Simulation summary

wurtzite InN (P63mc), P atom occupying a N lattice site, charge state q = 0; DFT-PBEsol (remark: the host's gap nearly or wholly closes in this functional); P–In stretching force constant for the 3 nearest In neighbors 9.1 eV/Å²; k_stretch(P–In) for the 4th nearest In 8.1 eV/Å²
zinc-blende InAs (F-43m), P atom occupying an As lattice site, charge state q = 0; DFT-r2SCAN (remark: the host's gap nearly or wholly closes in this functional); P–In stretching force constant for the 4 nearest In neighbors 5.1 eV/Å²